{"compound": "ZnReCl6", "space_group": "P-31c", "method": "hybrid DFT (HSE06)", "calculated minimum direct band gap [eV]": 2.82}
{"compound": "PdAgGa2", "space_group": "Pmc21", "method": "DFT (r2SCAN)", "density [g/cc]": 8.88, "energy above the lowest-energy combination of other phases [meV atom⁻¹]": 40, "cohesive energy [eV/atom]": 3.47, "total density of states (TDOS) at E_F [per eV per atom]": 0.26}
{"compound": "Ta2IrSi (210)", "space_group": "P42/n", "method": "DFT (r2SCAN)", "work function [eV]": 4.3}
{"compound": "NdMn2GeSi", "space_group": "I4mm", "method": "DFT (r2SCAN)", "bulk modulus B_0 [GPa]": 86}
{"compound": "ScGaO2", "space_group": "P21/m", "method": "DFT (r2SCAN)", "volume per atom [Å³/atom]": 15}
{"compound": "MnGaAlTe3Se", "space_group": "P2", "method": "r2SCAN+rVV10", "formation energy from the elements [eV/atom]": -0.6}
{"compound": "NiZrSe5", "space_group": "C2/m", "method": "r2SCAN+rVV10", "volume per atom [Å³/atom]": 22}
{"compound": "ThTe2 (thorium ditelluride)", "space_group": "P4212", "method": "r2SCAN+rVV10", "total magnetic moment per atom [Bohr magnetons per atom]": 0.0}
{"compound": "Cu3ZnO4", "space_group": "C222", "method": "DFT (r2SCAN)", "volume per atom [Å³/atom]": 11}
{"compound": "Zr3MoN5", "space_group": "Cm", "method": "DFT (r2SCAN)", "density [g/cc]": 6.92, "energy above the lowest-energy combination of other phases [meV atom⁻¹]": 57, "cohesive energy [eV/atom]": 6.66, "total density of states (TDOS) at E_F [per eV per atom]": 0.16}
{"compound": "RbInGeCl6", "space_group": "P-1", "method": "DFT (r2SCAN)", "total magnetic moment per atom [Bohr magnetons per atom]": 0.0}
{"compound": "Mo2SiO7", "space_group": "C2", "method": "r2SCAN+rVV10", "formation energy from the elements [eV/atom]": -2.4}
{"compound": "TiGe3", "space_group": "P21/m", "method": "DFT (r2SCAN)", "formation energy from the elements [eV/atom]": -0.3}
{"compound": "Al2O(P2O7)", "space_group": "Imm2", "method": "DD-RSH-CAM", "calculated E_g^dir − E_g (DD-RSH-CAM) [eV]": 0.08}
{"compound": "MoMnGa8", "space_group": "Pm-3m", "method": "DFT (r2SCAN)", "volume per atom [Å³/atom]": 18}
{"compound": "RhHfO2(BO3)", "space_group": "P21/c", "method": "DFT (r2SCAN)", "calculated E_g [eV]": 1.8}